crystal, case, functional, remark, result
one-OH-one-H-per-dimer Si(100)-(2×1) with all OH on the same side of the row, "etch step (*Si)2(*SiH)Si(OH) + HF(g) → (*Si)(*SiH)SiF(OH) + *SiH (HF breaking the Si-Si back bond), 1.18 nm² cell", HSE06-D3(BJ)//r²SCAN+rVV10, not checked against measurements, "adsorption energy before reaction (negative if bound) -0.68 eV; ΔE_rxn (separated reactants → product) -0.67 eV; ΔE_rxn (separated reactants → product, most favourable site found) -0.75 eV"
Si0.5Ge0.5(100)(2×1) with two H per dimer (one on each atom), "etch step (*Ge)(*GeH)(*Si)Si(OH) + H2O(g) → (*Ge)(*Si)Si(OH)2 + *GeH2 (H2O breaking the Si-Ge dimer bond), at the Si that starts bonded to O at 1.66, Si at 2.36, Ge at 2.40 and Ge at 2.46 Å, whose 2.46 Å bond breaks, 1.22 nm² cell", RPBE//r²SCAN+rVV10, not checked against measurements; one random arrangement of the alloy, reactant adsorption energy (negative if bound) -0.18 eV; ΔE (separated reactants → product) -0.37 eV
"alpha-cristobalite SiO2 (101) surface, single silanol coverage 4.9 /nm²", "reaction O-Hf(NEtMe)3* + H2Se → O-Hf(NEtMe)2(SeH)* + HNEtMe (co-reactant's ligand exchange; following O-H* + Hf(NEtMe)4 → O-Hf(NEtMe)3* + HNEtMe; the grafted Hf is bonded to one O and one OH of the surface), 1.63 nm² cell", HSE06-D3(BJ)//r²SCAN+rVV10, not checked against measurements, "adsorption energy before reaction (negative if bound) -0.52 eV; energy of reaction from isolated reactants to isolated products, at the best site identified -0.69 eV"
4H-SiC (000-1) surface with all dangling bonds capped by H, "reaction AlCH3(g) + H* → AlH(CH3)* (insertion in a surface bond) at a surface C atom, 0.98 nm² cell", RPBE//r²SCAN+rVV10, not checked against measurements, "adsorption energy before reaction (negative if bound) 0.12 eV; reaction energy ΔE, separated reactants → product -1.05 eV"
"F/NH-terminated β-Si3N4(0001) (6.0 F/nm², 6.0 NH/nm²)", "etch step (*N)2(*NH)SiF + H2O(g) → (*N)2SiF(OH)···*NH2 (H2O adding across the Si-N back bond (to *NH)), 1.50 nm² cell", rev-vdW-DF2//r²SCAN+rVV10, not checked against measurements, reactant adsorption energy (negative if bound) -0.39 eV; ΔE (separated reactants → product) 0.59 eV
bare α-Al2O3(0001), "ligand transfer O* + NbCl5 → O-NbCl4* + Cl*, which hands Cl to a top Al atom (originally bonded to 3 O), 1.37 nm² cell", RPBE//r²SCAN+rVV10, not checked against measurements, "adsorption energy before reaction (negative if bound) -0.90 eV; ΔE_rxn (separated reactants → product) -1.62 eV; ΔE_rxn (separated reactants → product, most favourable site found) -2.05 eV"
"H-covered Si0.75Ge0.25(001)-(2×1) under −1.0% epitaxial strain, commensurate with Si", "reaction Ge2H6(g) + H* → GeH3* + GeH4(g) (exchange with a surface group; the molecule's Ge atom gives one of its own H atoms to the leaving group, and takes the surface's) at a surface Si atom, 2.36 nm² cell", rev-vdW-DF2//r²SCAN+rVV10, not checked against measurements; one random arrangement of the alloy, "adsorption energy before reaction (negative if bound) -0.34 eV; reaction energy from separated reactants to separated products -0.16 eV; ΔE_rxn from the separated reactants to the adsorbed products, prior to desorption -0.31 eV; desorption energy of the gaseous product 0.15 eV"
clean AlN(10-10) surface, "reaction Al(CH3)3(g) → Al(CH3)2* + CH3* (dissociative adsorption; Al(CH3)2 goes to the N atom and CH3 to the Al atom) at two bonded surface atoms (bare Al and bare N), 1.23 nm² cell", r²SCAN+rVV10, not checked against measurements, "adsorption energy before reaction (negative if bound) -3.02 eV; reaction energy ΔE, separated reactants → product -3.12 eV"
(100) germanium with a 2×1 dimer reconstruction and every dimer atom singly H-terminated, "etch step (*Ge)2(*GeH)GeH + HCl(g) → (*Ge)2(*GeH)GeCl + H2(g) (HCl replacing H), 1.28 nm² cell", RPBE//r²SCAN+rVV10, not checked against measurements, reactant adsorption energy (negative if bound) 0.14 eV; reaction energy from separated reactants to separated products -0.55 eV; ΔE (separated reactants → adsorbed products) -0.54 eV; desorption energy of the gas-phase product -0.02 eV
bare (110) surface of rutile SnO2, "ligand transfer O* + CCl4 → O-CCl3* + Cl*, which hands Cl to a top Sn atom (originally bonded to 5 O), 1.29 nm² cell", rev-vdW-DF2//r²SCAN+rVV10, not checked against measurements; sensitive to the slab's thickness, "adsorption energy before reaction (negative if bound) -0.72 eV; ΔE_rxn (separated reactants → product, most favourable site found) -2.15 eV"
"aminated monoclinic HfO2(001), with 3.8 bridging NH2 and 3.8 bridging OH per nm²", "reaction N-H* + SiMe3(NMe2) → N-SiMe3* + HNMe2 (first ligand exchange), 1.06 nm² cell", rev-vdW-DF2//r²SCAN+rVV10, not checked against measurements, "adsorption energy before reaction (negative if bound) -0.60 eV; reaction energy from separated reactants to separated products -0.20 eV; ΔE_rxn from the separated reactants to the adsorbed products, prior to desorption -0.54 eV; desorption energy of the gaseous product 0.33 eV"